Simulation summary

DFT-HSE06 predicts that Ge$_{i}$ diffusion in m-zirconia (path: the lowest for long-range travel within one plane, charge 0) (remark: not checked against measurements) has a migration barrier of 2.65 eV.
optB86b-vdW on r2SCAN geometries predicts that vacancy-mediated migration of Mn in cubic niobium carbide (space group No. 225) (on Nb's site, paired with a vacancy of Nb) (remark: not checked against measurements; activation energies built on it missed their lab check) has a migration barrier (in all three dimensions) of 4.41 eV and a top of the highest hop in which the guest moves (above the lowest guest-vacancy pair) of 2.29 eV.
DFT-r2SCAN gives Re$_{i}$ diffusion in orthorhombic zirconium disilicide (space group No. 63) (axes c < a < b) (remark: not checked against measurements) a migration barrier (within the (010) plane) of 3.85 eV, a upper bound on the migration barrier (in all three dimensions) of 6.30 eV and a solution energy at the highest saddle (against bulk Re) of 4.31 eV.
DFT-r2SCAN predicts that vacancy-mediated migration of Rh in orthorhombic titanium monosilicide (space group No. 62) (on Si's site, paired with a vacancy of Si, axes b < c < a) (remark: not checked against measurements; an upper bound; activation energies built on it missed their lab check) has a migration barrier (along [010]) of 2.25 eV, a upper bound on the migration barrier (in all three dimensions) of 3.04 eV and a top of the highest hop in which the guest moves (above the lowest guest-vacancy pair) of 1.75 eV.